First-principles data

HSE06 ΔSCF predicts that a Si atom (bonded to 3 Si at 2.35 to 2.46 Å; 2.4 Å from the defect's centre; 2.5 Å into the Si from the interface) at a Si vacancy with added 2 H (charge 0; 3.4 Å into the Si from the interface) in a stack of Si(001) with an overlayer of SiO2 (model 3) (remark: atoms' shifts narrowly missed their lab check; one small model of the interface; the frozen core made Si's shifts 12% too large in test molecules) has a Si 2p binding energy minus its mean over interior atoms of the silicon without the defect of 0.02 eV.
PBEsol ΔSCF on HSE06 geometries gives a Si atom (bonded to 3 O at 1.61 to 1.63 Å and 1 Si at 2.35 Å; 1.3 Å from the defect's centre; 4.8 Å into the amorphous SiO2 from the interface) at an O vacancy (charge 0; 4.4 Å into the amorphous SiO2 from the interface) in a stack of 4H-SiC(11-20)/SiO2 interface structure (remark: atoms' shifts narrowly missed their lab check; one small model of the interface; the frozen core made Si's shifts 12% too large in test molecules) a Si 2p binding energy shift with respect to the same atom without the defect of -0.44 eV, an initial-state component of the Si 2p CLS vs. the same atom in the defect-free cell of -0.05 eV and a screening part of the defect-induced Si 2p core-level shift (same atom, with vs. without the defect) of -0.39 eV.